Calculated properties

DFT (PBEsol) predicts that polar orthorhombic Hf0.5Zr0.5O2 (space group 29) with cation-site Lu at 6.25% and compensating O vacancies on 1.56% of the O sublattice ((111) film with εxx = εyy = -2% in the film plane, one quasirandom Hf15Zr15Lu2O63 supercell, monodomain, index 1 for the long axis, index 3 for the polarization direction relative to fluorite) (remark: not checked against measurements) has an elastic stiffness constant C44 of 82 GPa, an elastic stiffness constant C55 of 85 GPa and an elastic stiffness constant C66 of 120 GPa.
DFT (r2SCAN) gives polar orthorhombic ZrO2 with Ce substituting for 6.25% of the cations ((111) film with εxx = εyy = -3% in the film plane, one quasirandom Zr30Ce2O64 supercell, monodomain, index 1 for the long axis, index 3 for the polarization direction relative to fluorite) (remark: not checked against measurements) an elastic stiffness constant C44 of 82 GPa, an elastic stiffness constant C55 of 83 GPa and an elastic stiffness constant C66 of 121 GPa.
hybrid DFT (HSE06) predicts that Nb-doped polar orthorhombic (Pca2_1) ZrO2 with Nb on 12.5% of the cation sites and compensating vacancies on 3.12% of the cation sites (cell and ions relaxed to zero stress, single Zr27Nb4O64 SQS cell, single-domain state, 1 along the long axis, 3 along P measured from the fluorite phase) (remark: not checked against measurements) has an elastic stiffness constant C44 of 75 GPa, an elastic stiffness constant C55 of 65 GPa and an elastic stiffness constant C66 of 106 GPa.
hybrid DFT (HSE06) predicts that polar o-ZrO2 co-doped with cation-site Gd (12.5%) and anion-site F (6.25%) (cell and ions relaxed to zero stress, single Zr28Gd4O60F4 SQS cell, single-domain state, 1 along the long axis, 3 along P measured from the fluorite phase) (remark: not checked against measurements) has an elastic stiffness constant C44 of 80 GPa, an elastic stiffness constant C55 of 72 GPa and an elastic stiffness constant C66 of 104 GPa.
DFT (LDA) predicts that Hf0.5Zr0.5O2 in the polar orthorhombic Pca2_1 structure with Y replacing 6.25% of the cations and O vacancies on 1.56% (compensating) and 3.12% (uncompensated) of the O sites (cell and ions relaxed to zero stress, single Hf15Zr15Y2O61 SQS cell, single-domain state, 1 along the long axis, 3 along P measured from the fluorite phase) (remark: not checked against measurements) has an elastic stiffness constant C44 of 82 GPa, an elastic stiffness constant C55 of 82 GPa and an elastic stiffness constant C66 of 116 GPa.
hybrid DFT (HSE06) gives polar orthorhombic (Pca21) ZrO2 with Sc on 6.25% of the cation sites and Nb on 6.25% of the cation sites (cell and ions relaxed to zero stress, single Zr28Sc2Nb2O64 SQS cell, single-domain state, 1 along the long axis, 3 along P measured from the fluorite phase) (remark: not checked against measurements) an elastic stiffness constant C44 of 87 GPa, an elastic stiffness constant C55 of 78 GPa and an elastic stiffness constant C66 of 118 GPa.
hybrid DFT (HSE06) predicts that polar orthorhombic (Pca21) Hf0.5Zr0.5O2 with Y on 12.5% of the cation sites and Nb on 12.5% of the cation sites (cell and ions relaxed to zero stress, single Hf12Zr12Y4Nb4O64 SQS cell, single-domain state, 1 along the long axis, 3 along P measured from the fluorite phase) (remark: not checked against measurements) has an elastic stiffness constant C44 of 85 GPa, an elastic stiffness constant C55 of 69 GPa and an elastic stiffness constant C66 of 112 GPa.
r²SCAN+rVV10 predicts that Si-doped, O-deficient polar orthorhombic Pca2_1 Hf0.5Zr0.5O2 with Si on 6.25% of cation sites and uncompensated vacancies on 3.12% of O sites (cell and ions relaxed to zero stress, single Hf15Zr15Si2O62 SQS cell, single-domain state, 1 along the long axis, 3 along P measured from the fluorite phase) (remark: not checked against measurements; the polar phase is strongly distorted) has an elastic stiffness constant C44 of 77 GPa, an elastic stiffness constant C55 of 39 GPa and an elastic stiffness constant C66 of 89 GPa.
DFT (r2SCAN) gives polar orthorhombic Hf0.5Zr0.5O2 (space group 29) with cation-site Ga at 6.25% and compensating O vacancies on 1.56% of the O sublattice (cell and ions relaxed to zero stress, single Hf15Zr15Ga2O63 SQS cell, single-domain state, 1 along the long axis, 3 along P measured from the fluorite phase) (remark: not checked against measurements) an elastic stiffness constant C44 of 75 GPa, an elastic stiffness constant C55 of 62 GPa and an elastic stiffness constant C66 of 101 GPa.
DFT (r2SCAN) predicts that polar orthorhombic (Pca21) ZrO2 with Ti on 12.5% of the cation sites ((111) film at -2% biaxial strain, one quasi-random Zr28Ti4O64 cell, single domain, axis 1 the long one and 3 along the polarization as counted from fluorite) (remark: not checked against measurements) has an elastic stiffness constant C44 of 82 GPa, an elastic stiffness constant C55 of 81 GPa and an elastic stiffness constant C66 of 122 GPa.
DFT (PBEsol) gives polar orthorhombic HfO2 (space group 29) with cation-site Pb at 3.12% and compensating O vacancies on 1.56% of the O sublattice (cell and ions relaxed to zero stress, single Hf31PbO63 SQS cell, single-domain state, 1 along the long axis, 3 along P measured from the fluorite phase) (remark: not checked against measurements) an elastic stiffness constant C44 of 87 GPa, an elastic stiffness constant C55 of 86 GPa and an elastic stiffness constant C66 of 120 GPa.
r²SCAN+rVV10 predicts that polar orthorhombic Hf0.5Zr0.5O2 with Ce substituting for 6.25% of the cations ((001) film with εxx = εyy = +1% in the film plane, one quasirandom Hf15Zr15Ce2O64 supercell, monodomain, index 1 for the long axis, index 3 for the polarization direction relative to fluorite) (remark: not checked against measurements) has an elastic stiffness constant C44 of 87 GPa, an elastic stiffness constant C55 of 81 GPa and an elastic stiffness constant C66 of 115 GPa.
DFT (PBEsol) predicts that polar orthorhombic ZrO2 (space group 29) with cation-site Mg at 3.12% and compensating O vacancies on 1.56% of the O sublattice ((111) film with εxx = εyy = -3% in the film plane, one quasirandom Zr31MgO63 supercell, monodomain, index 1 for the long axis, index 3 for the polarization direction relative to fluorite) (remark: not checked against measurements) has an elastic stiffness constant C44 of 78 GPa, an elastic stiffness constant C55 of 83 GPa and an elastic stiffness constant C66 of 116 GPa.
DFT (r2SCAN) gives polar orthorhombic (Pca21) ZrO2 with Ba on 3.12% of the cation sites and compensating vacancies on 1.56% of the O sites ((111) film at -2% biaxial strain, one quasi-random Zr31BaO63 cell, single domain, axis 1 the long one and 3 along the polarization as counted from fluorite) (remark: not checked against measurements) an elastic stiffness constant C44 of 86 GPa, an elastic stiffness constant C55 of 86 GPa and an elastic stiffness constant C66 of 117 GPa.
hybrid DFT (HSE06) predicts that Si-doped, O-deficient polar orthorhombic Pca2_1 ZrO2 with Si on 3.12% of cation sites and uncompensated vacancies on 1.56% of O sites (cell and ions relaxed to zero stress, single Zr31SiO63 SQS cell, single-domain state, 1 along the long axis, 3 along P measured from the fluorite phase) (remark: not checked against measurements) has an elastic stiffness constant C44 of 82 GPa, an elastic stiffness constant C55 of 72 GPa and an elastic stiffness constant C66 of 108 GPa.
DFT (LDA) gives polar orthorhombic HfO2 (space group 29) with cation-site Gd at 6.25% and compensating O vacancies on 1.56% of the O sublattice ((111) film with εxx = εyy = +3% in the film plane, one quasirandom Hf30Gd2O63 supercell, monodomain, index 1 for the long axis, index 3 for the polarization direction relative to fluorite) (remark: not checked against measurements) an elastic stiffness constant C44 of 77 GPa, an elastic stiffness constant C55 of 46 GPa and an elastic stiffness constant C66 of 86 GPa.